Calculated properties

With transition-state theory on ωB97M-V//r2SCAN+rVV10, we obtain for tris(methylcyclopentadienyl)yttrium adsorbed on amorphous Si3N4 surface with 4.3 NH2 nm⁻² and 4.3 NH nm⁻² (slab cell with a surface area of 1.16 nm²) (remark: not checked against measurements; one patch of a glass that a learned potential made; the reference surface relaxed to a lower form; the slab has a lower form) a kB T² d ln k_des/dT for molecular desorption at 250 °C of 1.52 eV, a log10 of the molecular desorption rate constant in s⁻¹ at 150 °C of 1.3, a log10 of the molecular desorption rate constant in s⁻¹ at 250 °C of 4.8, a log10 of the molecular desorption rate constant in s⁻¹ at 350 °C of 7.1 and a log10 of the molecular desorption rate constant in s⁻¹ at 450 °C of 8.8.
Calculations on the reaction O-[C3H9Si]* + AlH3(NMe3) → O-AlH2(NMe3)* + [C3H9Si]H (AlH3(NMe3) = trihydrido(trimethylamine)aluminium) at a full inhibitor layer of (dimethylamino)trimethylsilane (bound by SiMe3(NMe2) + H* → SiC3H9* + C2H7N; 2.8 per nm²), less one molecule per cell, on amorphous SiO2 with 4.1 OH per nm² (1.45 nm² cell, gas at 10 Pa) with transition-state theory on optB88-vdW//r2SCAN+rVV10 (remark: not checked against measurements; from a constrained structure, not a true saddle; one patch of a glass that a learned potential made; the slab has a lower form; with estimated vibrations) yield a decadic logarithm of the rate coefficient in s⁻¹ for reaction out of the adsorbed state at 250 °C of 0.7.
With r2SCAN+rVV10, we obtain for dicobalt hexacarbonyl tert-butylacetylene adsorbed on a full inhibitor layer of butanethiol (bound by BuSH → C4H9S* + ½ H2; 5.7 per nm²), less one molecule per cell, on clean Ru(0001) (slab cell with a surface area of 1.57 nm²) a smallest separation between an O atom of the molecule and an H atom of an inhibitor of 2.49 Å and a Bader charge of the adsorbate of -0.25 e.
With optB88-vdW//r2SCAN+rVV10, we obtain for diethylzinc adsorbed on amorphous HfO2 film surface with an areal OH density of 6.7/nm² (slab cell with a surface area of 1.19 nm²) (remark: not checked against measurements; one patch of a glass that a learned potential made) an adsorption energy for molecular (undissociated) adsorption, negative if favorable of -1.00 eV.
With transition-state theory on rev-vdW-DF2//r2SCAN+rVV10, we obtain for bis(ethylcyclopentadienyl)ruthenium adsorbed on clean Cu(100) (1.01 nm² supercell, gas pressure 10 Pa) (remark: this method missed its lab check on desorption; crowded by its periodic images) a log10 of the fractional coverage of physisorbed or chemisorbed intact molecules in equilibrium with the gas at 250 °C, not counting reactions of -5.2.
Calculations on H2 adsorbed on amorphous TiO2 with 4.1 OH/nm² after ruthenocene reacts as O-H* + RuCp2 → O-Ru(C5H5)* + CpH (slab cell with a surface area of 1.46 nm²) with transition-state theory on HSE06-D3(BJ)//r2SCAN+rVV10 (remark: not checked against measurements; includes a rearrangement of the surface; one patch of a glass that a learned potential made) yield a kB T² d ln k_des/dT for molecular desorption at 250 °C of 0.30 eV, a log10 of the molecular desorption rate constant in s⁻¹ at 150 °C of 11.9, a log10 of the molecular desorption rate constant in s⁻¹ at 250 °C of 12.5 and a log10 of the molecular desorption rate constant in s⁻¹ at 350 °C of 13.0.
Calculations on the reaction MoO2Cl2 → MoO2Cl* + Cl* at a full inhibitor layer of benzaldehyde (bound by benzaldehyde → benzaldehyde*; 2.2 per nm²), less one molecule per cell, on bare TiN(100) (1.78 nm² cell, gas at 10 Pa) with transition-state theory on rev-vdW-DF2//r2SCAN+rVV10 (remark: not checked against measurements; with estimated vibrations) yield an activation energy for reaction out of the adsorbed state from the Arrhenius equation at 400 °C of 1.07 eV, a decadic logarithm of the rate coefficient in s⁻¹ for reaction out of the adsorbed state at 400 °C of 5.2, a log10(k_rev/s⁻¹) at 400 °C of 10.9 and a log10 of the forward rate per site in s⁻¹ at 400 °C, ignoring the reverse reaction of 4.1.
Calculations on the reaction Ru(EtCp)2 → Ru(EtCp)* + EtCp* (Ru(EtCp)2 = bis(ethylcyclopentadienyl)ruthenium) on clean Ir(111) (1.02 nm² supercell, gas pressure 10 Pa) with transition-state theory on optB88-vdW//r2SCAN+rVV10 (remark: r2SCAN+rVV10 missed its lab check on sticking probabilities; a higher saddle may lie on the way; crowded by its periodic images) yield a log10(k_rev/s⁻¹) at 250 °C of 4.0 and a base-10 logarithm of the reactive sticking coefficient, 250 °C of 0.0.
Calculations on the reaction MoCp2H2 → MoH(C5H5)2* + H* (MoCp2H2 = bis(cyclopentadienyl)dihydridomolybdenum) at a full inhibitor layer of acetic acid (bound by AcOH → C2H3O* + O* + ½ H2; 3.9 per nm²) on clean Mo(110) (slab cell with a surface area of 1.54 nm²) with optB88-vdW//r2SCAN+rVV10 (remark: not checked against measurements; a higher saddle may lie on the way; a spectator ligand has slipped on or left its metal) yield a transition-state energy relative to the adsorbed state of 0.85 eV.
With transition-state theory on optB88-vdW//r2SCAN+rVV10, we obtain for MoCl5 adsorbed on a full inhibitor layer of butanethiol (bound by BuSH + OH* → C4H9S* + H2O; 5.8 per nm²), less one molecule per cell, on hydroxylated hexagonal La2O3(0001), with 10.0 OH per nm² (1.20 nm² cell) (remark: not checked against measurements; the slab has a lower form; the surface has many forms, and lower ones may exist; with estimated vibrations) a kB T² d ln k_des/dT for molecular desorption at 400 °C of 0.89 eV, a log10 of the molecular desorption rate constant in s⁻¹ at 250 °C of 7.9, a log10 of the molecular desorption rate constant in s⁻¹ at 400 °C of 9.8 and a log10 of the molecular desorption rate constant in s⁻¹ at 550 °C of 11.0.
Calculations on the reaction Hf(NMe2)4 → Hf(NMe2)3* + NMe2* (Hf(NMe2)4 = tetrakis(dimethylamido)hafnium) on clean c-TaN(100), distorted (1.54 nm² supercell, gas pressure 10 Pa) with transition-state theory on r2SCAN+rVV10 (remark: this method missed its lab check on sticking probabilities; a structure isn't fully relaxed; includes a rearrangement of the surface; the ideal slab's distortion is peculiar to this cell; the product can fall back, so it assumes a further step that takes 1 s; with estimated vibrations) yield a log10 of the site-normalized net reaction rate in s⁻¹ at 150 °C, with competing channels neglected of -0.9, a log10 of the site-normalized net reaction rate in s⁻¹ at 250 °C, with competing channels neglected of -1.2, a log10 of the site-normalized net reaction rate in s⁻¹ at 350 °C, with competing channels neglected of -1.3 and a log10 of the site-normalized net reaction rate in s⁻¹ at 450 °C, with competing channels neglected of -1.4.
Calculations on bis(ethylcyclopentadienyl)ruthenium adsorbed on a full inhibitor layer of (dimethylamino)trimethylsilane (bound by SiMe3(NMe2) → SiC5H14N* + ½ H2; 2.0 per nm²) on bare W2N(001) with the tetragonal β-Mo2N structure (1.46 nm² supercell, gas pressure 10 Pa) with transition-state theory on rev-vdW-DF2//r2SCAN+rVV10 (remark: not checked against measurements; its electronic state is in doubt; the slab has a lower form; with estimated vibrations) yield a log10 of the fractional coverage of physisorbed or chemisorbed intact molecules in equilibrium with the gas at 250 °C, not counting reactions of -6.4.
Calculations on the reaction [C4H9S]* + Ru(EtCp)2 → EtCp* + [C4H9S]Ru(EtCp) (Ru(EtCp)2 = bis(ethylcyclopentadienyl)ruthenium) at a full inhibitor layer of butanethiol (bound by BuSH + OH* → C4H9S* + H2O; 5.5 per nm²) on hydroxylated wurtzite ZnO(0001), with 5.6 bridging OH per nm² (1.44 nm² cell) with r2SCAN+rVV10 (remark: not checked against measurements; from a constrained structure, not a true saddle; the polar slab has an unscreened field) yield an energy of the transition state with respect to the separated reactants of 8.06 eV and a transition-state energy relative to the adsorbed state of 8.55 eV.
With transition-state theory on optB88-vdW//r2SCAN+rVV10, we obtain for the reaction MoO2Cl2 → MoO2Cl* + Cl* at a full inhibitor layer of bis(dimethylamino)dimethylsilane (bound by SiMe2(NMe2)2 → SiC4H12N* + C2H6N*; 1.3 per nm²), less one molecule per cell, on bare C54-phase TiSi2(001) (1.57 nm² supercell, gas pressure 10 Pa) (remark: not checked against measurements; an upper limit; its electronic state is in doubt; the slab has a lower form; with estimated vibrations) a base-10 logarithm of the reactive sticking coefficient, 400 °C of 0.0.
Calculations on the reaction MoCp2H2 → MoH(C5H5)2* + H* (MoCp2H2 = bis(cyclopentadienyl)dihydridomolybdenum) at a full inhibitor layer of butanethiol (bound by BuSH → C4H9S* + ½ H2; 6.1 per nm²), less one molecule per cell, on clean W(110) (1.48 nm² supercell, gas pressure 10 Pa) with transition-state theory on r2SCAN+rVV10 (remark: not checked against measurements; from a constrained structure, not a true saddle; other bonds change too; the inhibitors move aside, over an unknown barrier; the reference layer relaxed to a lower form; the top may be a constrained point on the way into the layer; with estimated vibrations) yield a log10 of the frequency factor for reaction of the adsorbed molecule in s⁻¹ at 250 °C of 12.1 and a decadic logarithm of the rate coefficient in s⁻¹ for reaction out of the adsorbed state at 250 °C of -6.1.
With transition-state theory on rev-vdW-DF2//r2SCAN+rVV10, we obtain for the reaction O-H* + MoO2Cl2 → O-MoO2Cl* + HCl at a full inhibitor layer of (dimethylamino)trimethylsilane (bound by SiMe3(NMe2) + H* → SiC3H9* + C2H7N; 3.0 per nm²) on hydroxylated ZrO2(-111) in the monoclinic phase, with 4.5 bridging OH/nm² (1.33 nm² supercell, gas pressure 10 Pa) (remark: not checked against measurements; from a constrained structure, not a true saddle; the top may be a constrained point on the way into the layer; with estimated vibrations) a log10 of the site-normalized net reaction rate in s⁻¹ at 250 °C, with competing channels neglected of -12.8, a log10 of the site-normalized net reaction rate in s⁻¹ at 400 °C, with competing channels neglected of -10.3 and a log10 of the site-normalized net reaction rate in s⁻¹ at 550 °C, with competing channels neglected of -8.7.
Calculations on the reaction C8H11O3Si* + H2 → C8H12O3Si + H* at a full inhibitor layer of trimethoxy(phenyl)silane (bound by SiPh(OMe)3 + H* → SiC8H11O2* + CH4O; 1.8 per nm²) on amorphous Al2O3 film surface with an areal OH density of 7.2/nm² (1.11 nm² supercell, gas pressure 10 Pa) with transition-state theory on rev-vdW-DF2//r2SCAN+rVV10 (remark: r2SCAN+rVV10 missed its lab check on layers' densities and losses; crowded by its periodic images; one patch of a glass that a learned potential made; the slab has a lower form; with estimated vibrations) yield an activation energy for reaction out of the adsorbed state from the Arrhenius equation at 250 °C of 1.76 eV, a decadic logarithm of the rate coefficient in s⁻¹ for reaction out of the adsorbed state at 250 °C of -6.4 and a base-10 logarithm of the reactive sticking coefficient, 250 °C of -23.4.
With r2SCAN+rVV10, we obtain for the reaction Ru(chd)(CO)2* + H2 → RuH(chd)(CO)2* + H* (with that H on an atom that held the fragment) on amorphous MoO3 with 4.1 OH per nm² (a model of molybdenum's native oxide), carrying the product of Ru(chd)(CO)3 → Ru(chd)(CO)2* + CO (slab cell with a surface area of 1.46 nm²) (remark: one patch of a glass that a learned potential made; the precursor's own reaction is doubtful) a length of the H-O bond created by the reaction, measured in the product of 0.97 Å and a length of the Ru-H bond created by the reaction, measured in the product of 1.61 Å.
With transition-state theory on optB88-vdW//r2SCAN+rVV10, we obtain for the reaction HfCl4 → HfCl3* + Cl* at a full inhibitor layer of butanethiol (bound by BuSH → C4H9S* + ½ H2; 7.0 per nm²), less one molecule per cell, on bare Rh(111) (0.99 nm² cell, gas at 10 Pa) (remark: not checked against measurements; from a constrained structure, not a true saddle; its electronic state is in doubt; r2SCAN+rVV10's magnetism here may be an artefact; the final products' energy is unknown; the inhibitors move aside, over an unknown barrier; the reference layer relaxed to a lower form; the top may be a constrained point on the way into the layer; with estimated vibrations) a log10 of the site-normalized net reaction rate in s⁻¹ at 150 °C, with competing channels neglected of -36.2, a log10 of the site-normalized net reaction rate in s⁻¹ at 250 °C, with competing channels neglected of -29.3 and a log10 of the site-normalized net reaction rate in s⁻¹ at 350 °C, with competing channels neglected of -24.6.